DFT results

## Hf4AlC2Te (P-6m2, No. 187)
r2SCAN+SOC results
computed band gap: 0.0 eV

## Pt3Pd2Zn4 (P-3m1, No. 164), (11-20) facet, 8.5 Å thin film
OFR2 results
computed band gap: 0.0 eV

## rutile MoO2 (P42/mnm), (110) surface, 6.5 Å film
PBEsol results
computed band gap: 0.0 eV

## SrHgSn (P63mc, No. 186), (11-20) facet, 4.9 Å thin film
r²SCAN results
computed band gap: 0.3 eV

## PtCuZn3 (C2/c, No. 15), (001) facet, 8.7 Å thin film
r2SCAN+SOC results
computed band gap: 0.0 eV

## HfCu2 (P6/mmm, No. 191), (11-20) facet, 8.4 Å thin film
HSE06 results
computed band gap: 0.0 eV

## Fe3Al5 (P4/mmm, No. 123), (110) facet, 10.4 Å thin film
r²SCAN results
remark: doubtful
computed band gap: 0.0 eV

## GaSeTe (P1, No. 1)
HSEsol results
computed band gap: 1.4 eV